DFT results

formula, symmetry, system, functional, remark, result
Si3Ge2Sn, I-4m2, "(100) facet, slab thickness 4.0 Å, H-passivated", DFT-HSE06, -, slab thickness between the outermost non-H nuclei 2.216 Å; shortest distance between non-H atoms 2.344 Å
La2Ti2O7, C2/m, "(110) surface, 17.3 Å film", DFT-r2SCAN, -, average distance from each atom to its closest neighbor 1.915 Å; film thickness measured between the outermost atomic centers 16.32 Å; shortest interatomic distance 1.787 Å
HfSnGeSiO8, Imm2, -, DFT-PBEsol, -, electron effective mass m* 0.30 m_e
SrAuBi, P-6m2, "(11-20) facet, 14.3 Å thick layer", DFT-r2SCAN, -, "near-Fermi-level density of states (DOS, window half-width ≈ 0.2 eV) 0.266 states/eV per atom"
davemaoite (CaSiO3), Pm-3m, "lead atom occupying a calcium lattice site (Pb(Ca)), dopant: Pb, 7.14%", DFT-HSE06, -, cell length a 3.578 Å; average distance from the dopant site to its 12 nearest neighbors 2.582 Å; relative change in volume per atom 0.874 %
Ge2O3, R-3, "sheet, 2 layers", DFT-HSE06, -, calculated Eg (direct) 4.670 eV
Hf3Zr2SSe9, Cm, "atomically thin sheet, 1 monolayer", PET-OMat-S+D3(BJ) (machine-learned potential), -, formation enthalpy -1.3 eV per atom
UNiSb2, P4/nmm, "(100) facet, 8.6 Å thick layer", PBEsol+SOC, "doubtful: the cells may be in different spin or electronic states, so their differences needn't come from the stated change", net magnetic moment μ 0.4 μ_B/atom
MgNi2In4, R-3m, "(10-11) facet, 7.4 Å thick layer", DFT (LDA), -, calculated band gap 0.0 eV
AgSn4, P4/nbm, "(101) facet, 4.4 Å thick layer", DFT-PBEsol, -, vacuum work function 4.3 eV
ordered Ta0.25Nb0.75C, Pm-3m, -, DFT-PBEsol, -, density ρ 9.610 g/cc; average distance from each atom to its closest neighbor 2.222 Å; cell length a 4.443 Å; average distance d_avg from Nb to the 6 nearest atoms 2.222 Å; average distance d_avg from Ta to the 6 nearest atoms 2.222 Å
Au5Cu6Zn, Immm, "(001) surface, 11.8 Å film", AM05, doubtful, "near-Fermi-level density of states (DOS, window half-width ≈ 0.2 eV) 0.334 states/eV per atom"